First-principles data

RPBE on rescaled r2SCAN geometries run on Os (P6₃/mmc), Fᵢ, F₂ partial pressure of 1 bar, provided no compound precipitates (remark: not checked against measurements) finished: log₁₀ c_eq (dissolved F atoms per host atom, T = 100 °C) = -78.2, log₁₀ c_eq (dissolved F atoms per host atom, T = 400 °C) = -45.4, log₁₀ c_eq (dissolved F atoms per host atom, T = 800 °C) = -30.2
PBEsol on rescaled r2SCAN geometries run on Zr (P6₃/mmc), Fᵢ, HF/H₂ atmosphere at 1 bar per gas, in the absence of compound formation (remark: not checked against measurements; beyond the dilute limit, so only a formal value) finished: log₁₀ c_eq (dissolved F atoms per host atom, T = 100 °C) = 9.2, log₁₀ c_eq (dissolved F atoms per host atom, T = 400 °C) = 3.1, log₁₀ c_eq (dissolved F atoms per host atom, T = 800 °C) = 0.4
RPBE on rescaled r2SCAN geometries run on NV₂ (P3̄1m), Fᵢ, HF/H₂ atmosphere at 1 bar per gas, in the absence of compound formation (remark: not checked against measurements) finished: log₁₀ c_eq (dissolved F atoms per host atom, T = 100 °C) = -42.8, log₁₀ c_eq (dissolved F atoms per host atom, T = 400 °C) = -26.1, log₁₀ c_eq (dissolved F atoms per host atom, T = 800 °C) = -18.3